With r2SCAN+DMFT at 600 K with a fixed double counting, we obtain for Fe6GaAl5 (#65) a visible light transmittance of a 10 nm metal film (DMFT) of 30 %, a paramagnetic gap from the DMFT optics calculation of 0.0 eV, a ratio of DMFT to DFT optical spectral weight up to 0.5 eV of 53 %, an absorption coefficient at a wavelength of 5000 nm from dynamical mean-field theory of 31.2 per μm, a R(5000 nm) from DMFT of 86 % and a flat-surface solar absorptivity calculated by DMFT of 44 %.
With r2SCAN+rVV10, we obtain for MgV8O20 (#2) a largest site-resolved magnetic moment of 0.35 μB, a Js of 0.00 T and a lowest energy among non-FM spin configurations, referenced to FM of -1 meV per magnetic atom.